Simulation summary

Q: What does HSE give for Cr on Ga's site in zinc-blende GaAs [F-43m] (in its lowest form at each charge)?
A: The transition level above valence band (0/-1) is 0.59 eV, the pressure coefficient of the transition level's height above the valence band (0/-1) is 16 meV/GPa and the pressure coefficient of the transition level's depth below the conduction band (0/-1) is 101 meV/GPa.
As measured, GaAs (F-43m) has a defect level above the valence band of 0.75 eV (for Cr, acceptor).

Task: estimate the DD-PBE0 on HSE06 geometries result for the complex formed by Ga-site Li and Ga-site Fe (LiGa–FeGa) in β-Ga2O3 (charge +1, spin 3, on the Ga site with 4 O at a mean 1.84 Å and the Ga site with 6 O at a mean 2.00 Å, about C1 symmetry, nucleus: Fe with 6 O at 1.71 to 2.13 Å, part of the defect and with the most spin).
Answer: net spin on the atom (in its Voronoi cell) 3.584 electrons

Q: What does r2SCAN+rVV10 give for the etch step (*Si)2(*SiH)SiI + HI(g) → (*Si)(*SiH)SiI2 + *SiH (HI breaking the Si-Si back bond) on (100) silicon with a 2×1 dimer reconstruction and every dimer atom singly H-terminated (1.18 nm² slab model) (remark: its k-points omit Γ, so the gap may be too wide)?
A: The highest occupied level of the slab (before the step, relative to vacuum) is -5.44 eV and the lowest unoccupied level of the slab (before the step, relative to vacuum) is -3.76 eV.

Task: estimate the HSE result for an N vacancy near the interface of Si3N4 on Si(001) (0.5 Å into the Si from interface 2, at a site bonded to 3 Si) (remark: one site in one model; the carrier is trapped on other atoms nearby; its rebonding leaves an atom further out short of a bond; this method missed its lab check).
Answer: isotropic Si-29 hyperfine coupling of the atom with the most spin (charge state 0) -212.2 MHz

Q: What does r2SCAN+rVV10 give for the band of the Si-H stretch of SiH bonded to three Mo (one mode per cell) at the reacting site before the step SiH3* → SiH2* + H* (earlier: SiH4 dissociates at its bond to H) on clean Mo(110) surface (A_cell = 1.1 nm²) (remark: such values missed their lab check in r2SCAN+rVV10)?
A: The harmonic wavenumber is 2198 cm-1, the anharmonic wavenumber (Morse estimate) is 2116 cm-1 and the harmonic wavenumber with D in place of H is 1582 cm-1.

Q: What does r²SCAN give for the complex formed by Hf-site Sc and O-site C (ScHf–CO) in m-HfO2 (charge state +3, at the O site coordinated by 3 Hf at 2.04–2.14 Å) (remark: such values missed their lab check)?
A: The initial-state O 1s binding-energy shift from the perfect crystal (one atom 3.2 Å from the defect's centre) is 0.54 eV, the initial-state O 1s binding-energy shift from the perfect crystal (one atom 3.3 Å from the defect's centre) is 0.69 eV, the initial-state O 1s binding-energy shift from the perfect crystal (one atom 3.4 Å from the defect's centre) is 0.61 eV, the initial-state O 1s binding-energy shift from the perfect crystal (one atom 3.5 Å from the defect's centre, the lower in value of 2 sorts there) is 0.54 eV, the initial-state O 1s binding-energy shift from the perfect crystal (one atom 3.5 Å from the defect's centre, the higher in value of 2 sorts there) is 0.75 eV and the initial-state O 1s binding-energy shift from the perfect crystal (one atom 3.9 Å from the defect's centre) is 0.91 eV.

Task: estimate the r²SCAN result for an O vacancy near the interface of amorphous HfO2 on amorphous SiO2 (model 2) (1.2 Å into the amorphous SiO2 from interface 1, total charge 0, reaction: Si-Si + H2 → Si-H + H-Si) (remark: one path at one site in one model; an end point may not be fully relaxed; may include a change elsewhere in the stack; the products have a lower arrangement; not checked against measurements).
Answer: reverse barrier 1.95 eV and reaction energy (final less initial state) 0.48 eV

Task: estimate the r2SCAN with semicore states result for an O atom (bonded to 3 Ga at 1.84 to 1.96 Å) in amorphous Ga-Zn oxide (Ga:Zn = 5:1) (defect-free, quenched sample 8) (remark: such values missed their lab check; a learned potential made the glass).
Answer: quadrupole coupling C_Q of ¹⁷O 4.86 MHz

Task: estimate the r2SCAN on HSE06 geometries result for the complex formed by the O vacancy and Hf-site W (VO–WHf) in ordered Hf0.5Zr0.5O2 [Pc, no. 7] (polar orthorhombic phase, Hf and Zr in alternate (001) planes, charge -1, spin 1/2, on the O site with 1 Hf and 2 Zr at a mean 2.11 Å, about C1 symmetry, nucleus: Zr with 6 O at 2.15 to 2.40 Å and 1 W at 2.81 Å, 2.81 Å from the atom with the most spin) (remark: hardly checked against measurements for such a metal; this charge is never the stable one; the ground state is unsure; the isotropic part is numerically unsure by about 3 MHz; the isotropic part lacks core polarization; in a test radical the isotropic part was over 25% off the all-electron value).
Answer: isotropic ⁹¹Zr hyperfine coupling a 18.0 MHz

Task: estimate the DD-PBE0 on HSE06 geometries result for the complex formed by C-site F and a C-on-Si antisite (FC–CSi) in 4H-SiC (4H polytype, charge 0, spin 1/2, on the hexagonal site of Si and the quasi-cubic site of C, about Cs symmetry, nucleus: Si with 4 C at 1.89 to 1.93 Å, 3.02 Å from the atom with the most spin, mean of 2 alike).
Answer: net spin on the atom (in its Voronoi cell) 0.014 electrons

Task: estimate the transition-state theory with Eckart tunneling on ωB97M-V//ωB97X-D3(BJ) result for the gas-phase protolysis Ga(CH3)I2 + HI → GaI3 + CH4 (remark: this method missed its lab check on rates).
Answer: log10 of the reaction probability per collision (100 °C, high-pressure limit) -12.6, log10 of the reaction probability per collision (200 °C, high-pressure limit) -10.9, log10 of the reaction probability per collision (300 °C, high-pressure limit) -9.8 and log10 of the reaction probability per collision (400 °C, high-pressure limit) -9.0

Q: What does HSE give for the complex formed by Zr-site La and O-site Cl (LaZr–ClO) in monoclinic ZrO2 [P2_1/c, no. 14] (charge +1, spin 1/2, on the O site with 3 Zr at a mean 2.09 Å, about C1 symmetry, nucleus: O with 3 Zr at 2.22 to 2.32 Å and 1 Cl at 2.35 Å, with the most spin) (remark: this charge is never the stable one)?
A: The net p spin on the atom (in its PAW sphere) is 0.633 electrons.

Task: estimate the r2SCAN molecular dynamics result for one impact of a neutral 35 eV Ar atom on single free-standing layer of hexagonal BN (incident along the normal, aimed at a point 0.1 Å from the highest B atom, on a line that passes 0.10 Å from B at the top and 1.38 Å from N at the top, slab at 0 K, at the moment of the greatest force on the projectile) (remark: one trajectory, not a mean).
Answer: force on the projectile 47.1 eV/Å, distance from the projectile to the nearest B atom 1.31 Å, depth of the projectile (below the host's highest atom, negative above it) -1.06 Å and kinetic energy of the projectile 10.71 eV

Task: estimate the LAK on r2SCAN geometries result for an O atom (bonded to 2 Ga and 1 Zn; 2.73 Å from the defect) at an O vacancy (charge 0; the missing O was bonded to 2 Ga and 1 Zn; nearest metals Ga at 1.5 Å, Ga at 1.6 Å, Zn at 2.4 Å, Ga at 3.3 Å and Zn at 3.5 Å) in amorphous In-Ga-Zn oxide (In:Ga:Zn = 1:3:6) (remark: such values missed their lab check; a learned potential made the glass).
Answer: quadrupole coupling C_Q of ¹⁷O 4.36 MHz

Task: estimate the DD-PBE0 on HSE06 geometries result for Si-site Cd (CdSi) in β-Si3N4 (charge -1, spin 1/2, about Cs symmetry, nucleus: Si with 4 N at 1.72 to 1.73 Å, 1.73 Å from the atom with the most spin, the higher in isotropic coupling's size of 2 such).
Answer: net spin on the atom (in its Voronoi cell) 0.001 electrons

Q: What does r2SCAN molecular dynamics give for one impact of a neutral 25 eV Ne atom on bare (0001) surface of α-quartz SiO2, closed by siloxane bridges (incident along the normal, aimed at a point 0.1 Å from the highest Si atom, on a line that passes 1.57 Å from O at the top and 1.51 Å from O 0.1 Å below the top, slab at 0 K, at the moment of the greatest force on the projectile) (remark: one trajectory, not a mean)?
A: The force on the projectile is 54.7 eV/Å, the distance from the projectile to the nearest Si atom is 1.18 Å, the depth of the projectile (below the host's highest atom, negative above it) is -0.44 Å and the kinetic energy of the projectile is 1.91 eV.